DFT results

formula; space group; theory; result
KAmGeS4; P21; r2SCAN+rVV10; "3p orbital population per K atom (occupied states) 6.0; occupied K 3p band centre relative to the VBM -13.33 eV; 6d orbital population per Am atom (occupied states) 1.9; 5f orbital population per Am atom (occupied states) 6.3; occupied Am 5f band centre relative to the VBM -0.80 eV; 4s orbital population per Ge atom (occupied states) 1.1"
rhombohedral GaCu8Ca3; R3m; DFT (r2SCAN); "principal EFG component Vzz at the Ga site -0.28 ×10²¹ V/m²; Ga quadrupolar asymmetry parameter ηQ 0.00; magnitude of CQ(Ga) 1.15 MHz; highest zero-field quadrupole resonance frequency of the Ga nuclei 0.575 MHz"
trigonal CrPdBa2O6; P-3m1; DFT (r2SCAN); "5p orbital population per Ba atom (occupied states) 5.9; occupied Ba 5p band centre relative to the VBM -11.73 eV; 4d orbital population per Pd atom (occupied states) 7.9; occupied Pd 4d band centre relative to the VBM -4.88 eV; 3d orbital population per Cr atom (occupied states) 4.0; occupied Cr 3d band centre relative to the VBM -3.23 eV"
tetragonal Zn3IrTi4; P4/mmm; DFT (r2SCAN); "ωp 2.35 eV; RMS Fermi velocity 2.34 ×10⁵ m/s; ρ0 × λ 22.0 ×10⁻¹⁶ Ω m²; lowest Drude plasma frequency 1.52 eV; maximum plasma energy ħω_p 2.67 eV; resistivity–mean free path product along the best axis 16.9 ×10⁻¹⁶ Ω m²"
orthorhombic NpZnSr2S5; Cmc2_1; DFT (r2SCAN); "principal EFG component Vzz at the Zn site 6.49 ×10²¹ V/m²; Zn quadrupolar asymmetry parameter ηQ 0.62; magnitude of CQ(Zn) 19.1 MHz; highest zero-field quadrupole resonance frequency of the Zn nuclei 5.39 MHz"
α-CuNaPO4; -; hybrid DFT (HSE06); theoretical energy gap 4.05 eV
VNi2P3; Pmc21; DFT (r2SCAN); "ωp 3.06 eV; RMS Fermi velocity 3.09 ×10⁵ m/s; ρ0 × λ 17.8 ×10⁻¹⁶ Ω m²; lowest Drude plasma frequency 2.60 eV; maximum plasma energy ħω_p 3.31 eV; resistivity–mean free path product along the best axis 15.3 ×10⁻¹⁶ Ω m²"
RaMnF4; Cmc21; hybrid DFT (HSE06); "theoretical smallest direct band-gap energy Eg,dir 4.97 eV; theoretical energy gap including spin-orbit interaction 4.97 eV"
monoclinic Ca3SiO4Cl2; P2_1/c; DFT (r2SCAN); energy offset between the first and second valence bands 0.00 eV
triclinic RbRu2P4O14; P-1; DFT (r2SCAN); "hole effective mass along a direction 6° from [11−1] 1.3 m₀; hole effective mass along a direction 10° from [1−1−1] 13 m₀"
hexagonal Ga3AgPd5; P6_3/mcm; DFT (r2SCAN); "Pd 4d partial density of states at the Fermi level per eV per Pd atom 0.25; Ag 4d partial density of states at the Fermi level per eV per Ag atom 0.066; Ga 4s partial density of states at the Fermi level per eV per Ga atom 0.054; Ga 4p partial density of states at the Fermi level per eV per Ga atom 0.40"
monoclinic C14H20Se4; P2_1/c; r2SCAN+rVV10; V/N 10.3 Å3/atom
trigonal CoMgTeO6; P-31c; r2SCAN+U; "elastic constant C11 312 GPa; elastic constant C12 133 GPa; elastic constant C13 68.4 GPa; elastic constant C33 169 GPa; elastic constant C44 62.5 GPa; elastic constant C15 -4.2 GPa"
tetragonal Rh5MnTi4; P4/mmm; DFT (r2SCAN); V/N 14.6 Å3/atom
orthorhombic Al2Au3Sr; Pnma; DFT (r2SCAN); formation energy per atom -0.70 eV per atom
tetragonal Ru2HfY; P4/mmm; DFT (r2SCAN); "principal EFG component Vzz at the Y site 3.61 ×10²¹ V/m²; Y quadrupolar asymmetry parameter ηQ 0.00; principal EFG component Vzz at the Hf site -6.35 ×10²¹ V/m²; Hf quadrupolar asymmetry parameter ηQ 0.00; magnitude of CQ(Hf) 518 MHz; highest zero-field quadrupole resonance frequency of the Hf nuclei 111 MHz"
monoclinic USc2Rb2Te6; C2/m; r2SCAN+rVV10; V/N 37.3 Å3/atom
tetragonal MgCa7; I4/mmm; DFT (r2SCAN); "smallest calcium–calcium separation d_min 3.71 Å; minimum Ca–Mg interatomic distance 3.71 Å"
monoclinic Rh3Ru2; C2/m; DFT (r2SCAN); "L* value 92; CIELAB red-green coordinate a* 0.00; CIELAB b* 1; CIELAB chroma C* 2"
tetragonal RhLaGe2Si; I4mm; DFT (r2SCAN); "4s orbital population per Ge atom (occupied states) 1.4; normalized first moment of the occupied Ge 4s projected density of states about EF -8.68 eV; 4p orbital population per Ge atom (occupied states) 2.6; normalized first moment of the occupied Ge 4p projected density of states about EF -3.58 eV; 3p orbital population per Si atom (occupied states) 2.6; normalized first moment of the occupied Si 3p projected density of states about EF -3.44 eV"
Y4RhIn3; P4/mmm; DFT (r2SCAN); "unscreened plasma energy of the conduction electrons 3.57 eV; smallest principal Drude plasma energy ħω_p 2.22 eV; energy of the lowest plasmon mode 12.25 eV; absorptance averaged over the solar spectrum in the opaque limit 44 %; daylight transmittance of a 10 nm film 25 %; width of the hyperbolic region 0.00 eV"
orthorhombic AlBa2Ge; Amm2; DFT (r2SCAN); "imaginary dielectric function ε2 (interband only) at 0.5 eV 6.6; imaginary dielectric function ε2 (interband only) at 0.75 eV 11; imaginary dielectric function ε2 (interband only) at 1 eV 13; imaginary dielectric function ε2 (interband only) at 1.25 eV 14; imaginary dielectric function ε2 (interband only) at 1.5 eV 14; imaginary dielectric function ε2 (interband only) at 2 eV 13"
trigonal PuAgRbBr6; P-31c; r2SCAN+U; "magnitude of the spin contribution to the plutonium magnetic moment in the presence of SOC 3.85 Bohr magnetons; spin contribution to the total magnetic moment with SOC 3.86 μB per formula unit"
orthorhombic Zn5K2P4; Cmcm; r2SCAN + SOC; band gap Eg including spin-orbit coupling (r2SCAN) 1.12 eV